First-principles data

Crystal; System; Functional; Remark; Result
amorphous In-Ga-Zn-O (In:Ga:Zn = 5:1:6); O atom (neighbours Zn at 1.92 Å (which has 4 O), Zn at 1.99 Å (4 O), Zn at 2.13 Å (5 O), In at 2.18 Å (6 O)), sample 2, generated by quenching, no defect introduced; LAK ΔSCF on r²SCAN geometries; "not checked against measurements; a learned potential made the glass"; ΔE_B(O 1s) with respect to the pristine-film O average 0.09 eV
Al2O3/GaN(0001) interface; "O atom (bonded to 2 Al at 1.69 to 1.71 Å with an angle of 98°; 2.9 Å from the defect's centre; 5.1 Å into the amorphous Al2O3 from the interface at the Ga face (0001) of GaN) at an O vacancy (charge +2; 4.8 Å into the amorphous Al2O3 from the interface at the Ga face (0001) of GaN) in a stack"; PBEsol ΔSCF on HSE06 geometries; "atoms' shifts narrowly missed their lab check; one small model of the interface; the glass has partly ordered; includes a wider rearrangement of the stack"; "O 1s core-level shift relative to the same atom in the defect-free structure -0.45 eV; contribution of initial-state effects to the oxygen 1s XPS shift compared with the same atom without the defect -0.57 eV; core-hole screening contribution to the O 1s shift with respect to the same atom in the absence of the defect 0.12 eV"
amorphous In-Ga-Zn-O (In:Ga:Zn = 1:1:2); O atom (neighbours Zn at 1.94 Å (which has 4 O), Zn at 1.94 Å (4 O), Zn at 2.00 Å (4 O), In at 2.25 Å (5 O)), sample 1, generated by quenching, no defect introduced; LAK ΔSCF on r²SCAN geometries; "not checked against measurements; a learned potential made the glass"; ΔE_B(O 1s) with respect to the pristine-film O average -0.29 eV
a-InGaZnO4 obtained at a quenching rate of 3 K ps⁻¹; "O atom (of a hydroxyl; neighbours Zn at 1.94 Å (which has 4 O), In at 2.11 Å (5 O); H at 0.990 Å; 0.99 Å from the defect) at interstitial H (charge +1; as a hydroxyl; nearest metals Zn at 2.5 Å, In at 2.6 Å, Ga at 2.9 Å, Zn at 2.9 Å and Zn at 3.1 Å)"; r²SCAN ΔSCF; "a learned potential made the glass; includes a lasting rearrangement of the glass; without the cell's charged background, about 0.2 eV higher per unit of positive charge"; ΔE_B(O 1s) with respect to the pristine-film O average 0.98 eV
amorphous In-Ga-Zn oxide (In:Ga:Zn = 2:1:1); random atom, defect-free; LAK ΔSCF on r²SCAN geometries; "not checked against measurements; a learned potential made the glass"; "average O 1s chemical shift for oxygen bonded to 3 In (6 sites, relative to the mean oxygen binding energy in the defect-free film) -0.40 eV; O 1s core-level binding energy shift relative to the O average in the defect-free film, averaged over the 5 sites bonded to 3 In and 1 Ga 0.24 eV; O 1s core-level binding energy shift relative to the O average in the defect-free film, averaged over the 7 sites bonded to 3 In and 1 Zn 0.01 eV; average O 1s chemical shift for oxygen bonded to 4 In (6 sites, relative to the mean oxygen binding energy in the defect-free film) -0.20 eV; O 1s core-level binding energy shift relative to the O average in the defect-free film, averaged over the 6 sites bonded to 1 In and 2 Ga 0.30 eV; O 1s core-level shift (CLS) averaged over the 4 sites with 1 In, 1 Ga and 1 Zn as bonded neighbours, referenced to the mean O binding energy in the defect-free film -0.02 eV"
a-In2O3; O atom (neighbours In at 2.12 Å (which has 4 O), In at 2.14 Å (5 O), In at 2.17 Å (6 O)), sample 3, generated by quenching, no defect introduced; r²SCAN ΔSCF; "not checked against measurements; a learned potential made the glass"; ΔE_B(O 1s) with respect to the pristine-film O average -0.27 eV
HfO2 (monoclinic, (001) orientation) on SiO2 (amorphous); "O atom (bonded to 1 Si at 1.66 Å and 2 Hf at 2.18 to 2.26 Å; 2.1 Å from the defect's centre; 0.1 Å into the amorphous SiO2 from the interface) at an O vacancy (charge +2; 0.5 Å into the monoclinic HfO2 from the interface) in a stack"; r²SCAN ΔSCF on HSE06 geometries; "atoms' shifts narrowly missed their lab check; one small model of the interface; atoms move off their sites; includes this model's interface dipole"; O 1s core-level shift (CLS) referenced to the mean binding energy within the m-HfO2 in the absence of the defect 1.89 eV
bare CoSi2(111), ending in a Si-Co-Si trilayer; O atom (bonded to C, and to Si of the surface) of intact adsorbed acetic acid, coverage 0.91 per nm²; RPBE ΔSCF on r²SCAN+rVV10 geometries; "not checked against measurements; at best metastable, as a reacted form is lower"; O 1s CLS vs. C-bonded O in gas-phase AcOH (WF of the adsorbate-free surface added) -0.06 eV